Simulation summary

compound, system, functional, remark, result
"TiO2(001) (anatase, hydroxylated, terminal OH at 4.7 nm⁻²)", "C atom (in C6H18N3Ti; bonded to 3 H and N; one of 6 alike) of the adsorbed product of the step O-H* + Ti(NMe2)4 → O-Ti(NMe2)3* + HNMe2, surface coverage 0.78 nm⁻²", PBEsol ΔSCF on r2SCAN+rVV10 geometries, not checked against measurements; the real surface's full reconstruction is left out; the product may have lower forms, "C 1s core-level shift referenced to C with 3 H neighbours and one N neighbour in Ti(NMe2)4 vapour, averaged over 8 such atoms -0.20 eV"
"Si(100)-(2×1), with one NH2 and one H on each dimer, and every NH2 on the same side of the row", "band of the C-H stretch of CH2 bonded to C and N (the lower in wavenumber of 2 such; 3 modes per cell) at the reacting site after the step N-H* + Hf(NEtMe)4 → N-Hf(NEtMe)3* + HNEtMe, 1.2 nm² cell", rev-vdW-DF2, not checked against measurements; the product may have lower forms, out-of-plane IR intensity per cell 50 km/mol
In-Zn-O in the amorphous phase (In:Zn at. ratio 5:1), "O atom (bonded to 3 In; to 4 In without the defect; 2.79 Å from the defect) at an O vacancy holding one H (charge +1; as H on metal; the missing O was bonded to 4 In; nearest metals In at 2.0 Å, In at 2.3 Å, In at 2.5 Å, In at 2.9 Å and Zn at 3.4 Å)", LAK on r2SCAN geometries, "such values missed their lab check; a learned potential made the glass; the sign means little, as η is near 1", ¹⁷O QCC (C_Q) 3.83 MHz
an adatom of Mo on free-standing monolayer MoSi2N4, -, r2SCAN+rVV10, not checked against measurements, formation enthalpy of the neutral defect with respect to bcc Mo 5.72 eV
amorphous SiO2 slab bearing 4.1 OH per square nanometer of surface, "band of the bend of OH bonded to Si (mixed with the motion of the slab's own bonds; the 3rd highest in wavenumber of 3 such; one mode per cell) at the reacting site before the step O-H* + O-Hf(OH)3* → (O)2Hf(OH)2* + H2O (earlier: HfCl4 binds at O-H and loses Cl as HCl, then H2O replaces the grafted group's Cl with OH, releasing HCl (three times)), in-plane cell area of 1.5 nm²", rev-vdW-DF2, "not checked against measurements; one small patch, and a learned potential made the glass", out-of-plane IR intensity per cell 51 km/mol
pristine C54 TiSi2(001), "C atom (bonded to N and 3 C; C-N 1.44 Å, C-C 1.54 Å) of intact adsorbed W(NtBu)2(NMe2)2, surface coverage 0.64 nm⁻²", r2SCAN on r2SCAN+rVV10 geometries, "the thin slab distorts; the surface is metastable, as it has a lower form; partly dissociated, with a bond stretched by over 18%; a bond of the surface opens", "ground-state q_Bader(C) 0.49 e; Bader atomic charge q(C) in the core-hole final state, hole charge counted -0.62 e; adsorbate's uptake of Bader electrons in response to core ionisation (overstates the charge transfer) 0.66"
single Co adatom at a square-microfacet (A-type) step on the Rh(111) surface, -, r2SCAN+rVV10, this method missed its lab check on barriers; the slab's magnetism may be an artefact, "E_a for hopping on the upper terrace 0.138 eV; energy barrier for hops parallel to the step, at its lower edge 0.570 eV; step-descent barrier by hopping, from the upper step edge 0.462 eV; ESB for a descending hop (descent transition state relative to terrace transition state) 0.475 eV; step-down diffusion barrier via atomic exchange, relative to the upper-edge site 0.408 eV; ΔE_ES for the exchange mechanism, E_TS(descent) − E_TS(terrace) 0.421 eV"
amorphous InGaZnO4, "In atom (neighbours O at 2.06, 2.08, 2.11, 2.18 and 2.18 Å; nearest metal Zn at 3.24 Å; 2.16 Å from the defect) at an O vacancy (charge +2; the missing O was bonded to 2 In and 2 Ga; nearest metals In at 2.2 Å, Ga at 2.3 Å, Ga at 2.4 Å, In at 2.7 Å and Ga at 3.3 Å)", DFT-r2SCAN, "such values missed their lab check, which had only other elements; a learned potential made the glass", ¹¹⁵In C_Q 203 MHz; electric-field-gradient (EFG) asymmetry η 0.87